Sr3Zn3BiAs2H3 (R3), at 7.5 GPa
functional: hybrid DFT (HSE06)
lowest Γ-point phonon frequency excluding acoustic modes (imaginary reported as negative): 78.28 cm-1

MgCa2F6 (P-31m)
functional: HLE17
computed smallest direct gap: 9.002 eV

Na2InGaSe4 (I-4)
functional: DFT-LDA
computed energy gap: 1.53 eV

Cu2ZnSiSe2Te2 (Fmm2), +2% uniaxial deformation along [001]
functional: DFT (PBEsol)
lowest Γ-point phonon frequency excluding acoustic modes (imaginary reported as negative): 51.89 cm-1

Sn2Se5 (C2/m)
functional: BEEF-vdW
mean atomic volume: 31.8 Å³ per atom

BaAg2AlS4 (I222)
functional: DFT (PBEsol)
density of states within about 0.2 eV of the Fermi energy: 0.350 states/eV per atom
G_Hill: 22.34 GPa
aggregate Young's modulus Y (VRH): 59.19 GPa
Poisson's ratio (Hill): 0.325
longitudinal wave velocity of the polycrystalline aggregate: 4.236 km/s
transverse elastic wave velocity in the polycrystal: 2.157 km/s

CoPd5 (P-62m)
functional: TM
magnetization M: 0.64 μB/atom

Pb2MgSSe2 (Imm2), +0.75% uniaxial deformation along [100]
functional: DFT-LDA
total energy per atom referenced to zero strain: 0.308 meV atom⁻¹
axial stress under uniaxial loading (tensile positive): 0.561 GPa